Compound	Symmetry	Case	Method	Remark	Result
SiPd2	I4/mmm	+3.38% shear strain between [100] and [001]	SCAN+rVV10	doubtful	average Fermi velocity 8.373 10⁵ m/s
Ni3Ga	I4/mmm	-	DFT (LDA)	-	average Fermi velocity 1.858 10⁵ m/s
Ca1 Ga1 Zn2	R-3m, rhombohedral	-	DFT-PBEsol	doubtful	average Fermi velocity 6.881 10⁵ m/s
InBi	P4/nmm	+4.5% biaxial strain in the (100) plane, other dimensions held	PBEsol+D3(BJ)	doubtful	average Fermi velocity 6.102 10⁵ m/s
Mo1 Ta1	Fd-3m, cubic	on the lattice of WMo	rev-vdW-DF2	doubtful	average Fermi velocity 7.390 10⁵ m/s
Ag1 Au3	Pmm2, orthorhombic	-	DFT (LDA)	-	average Fermi velocity 10.65 10⁵ m/s
L12 UAl3	-	+2.25% uniaxial strain along [001]	TM	not the ground state; doubtful	average Fermi velocity 2.547 10⁵ m/s
Bi1 La1	P4/mmm, tetragonal	at 4.5 GPa	SCAN	doubtful	average Fermi velocity 3.967 10⁵ m/s
L12 VPd3	-	+3% uniaxial strain along [001]	BEEF-vdW	doubtful	average Fermi velocity 2.135 10⁵ m/s
C1 Ga1 Hf2	R3m, rhombohedral	at 8 GPa	DFT-PBEsol	-	average Fermi velocity 5.728 10⁵ m/s
Y2ZnSi	P4/mmm	-	DFT (LDA)	-	average Fermi velocity 3.754 10⁵ m/s
BaLa2Ir	R-3m	-	DFT-HSE06	doubtful	average Fermi velocity 3.535 10⁵ m/s
WCo2Ni	P4/mmm	-	BEEF-vdW	-	average Fermi velocity 2.239 10⁵ m/s; G_Hill 131.3 GPa; Young's modulus (Voigt–Reuss–Hill average) 336.6 GPa; elastic stiffness constant C11 385.1 GPa; elastic stiffness constant C12 179.7 GPa; elastic stiffness constant C13 203.1 GPa
YAu2Al	Fm-3m	-	LDA (VWN)+SOC	doubtful	average Fermi velocity 7.866 10⁵ m/s
Au1 Ba2 Ru1	R3m, rhombohedral	-	DFT-r2SCAN	doubtful	average Fermi velocity 2.660 10⁵ m/s
tetragonal TiRh	-	-	rSCAN	-	average Fermi velocity 3.542 10⁵ m/s
In1 Pd1	Cmcm, orthorhombic	-	DFT-r2SCAN	doubtful	average Fermi velocity 9.501 10⁵ m/s
RuPtNiAl	F-43m	-	MVS	-	average Fermi velocity 1.482 10⁵ m/s
L12 Ni3Sn	Pm-3m, cubic	+1% biaxial strain in the (001) plane	DFT-r2SCAN	-	average Fermi velocity 1.524 10⁵ m/s; strain energy E_s 1.795 meV per atom; avg. in-plane stress (+ = tension) 2.417 GPa
As1 Ba1 Cl1 Pb1	Pmm2, orthorhombic	on the lattice of BaPbPCl	r2SCAN+rVV10	doubtful	average Fermi velocity 3.544 10⁵ m/s
In2 Pb1	Fm-3m, cubic	-	WC+SOC	-	average Fermi velocity 6.101 10⁵ m/s
Cd1 Mo1 Ta2	P4/mmm, tetragonal	on the lattice of CdZr2Mo	vdW-DF-C09	doubtful	average Fermi velocity 2.661 10⁵ m/s
Al1 Bi1 Ga1 N1	P3m1, trigonal	-	DFT-HSE06	doubtful	average Fermi velocity 9.541 10⁵ m/s
ordered Ta0.5Nb0.5C	P-6m2, hexagonal	-	optB88-vdW	doubtful	average Fermi velocity 4.420 10⁵ m/s